Calculated properties

According to r²SCAN, huntite-type holmium aluminum borate has a shear modulus of 92.6 GPa, a Young's modulus of 242 GPa, a Poisson ratio of 0.31, a density of 4.46 g/cm³, a hydrostatic bulk modulus of 198 GPa and a universal anisotropy index of 0.82.
According to r²SCAN, CaCuZnGe2 (space group I-4m2, #119) has a shear modulus of 46.9 GPa, a Young's modulus of 117 GPa, a Poisson ratio of 0.25, a density of 5.79 g/cm³, a hydrostatic bulk modulus of 77.7 GPa and a universal anisotropy index of 0.28.
According to r2SCAN+U, MgCo2V2O8 (space group C2/m, #12) has a shear modulus of 62.8 GPa, a Young's modulus of 163 GPa, a Poisson ratio of 0.30, a density of 4.32 g/cm³, a hydrostatic bulk modulus of 134 GPa and a universal anisotropy index of 0.09.
At the r²SCAN level, BaSiTeO6 (space group P-31c) shows a shear modulus of 56.4 GPa, a Young's modulus of 146 GPa, a Poisson ratio of 0.29, a density of 5.14 g/cm³, a hydrostatic bulk modulus of 110 GPa and a universal anisotropy index of 1.4.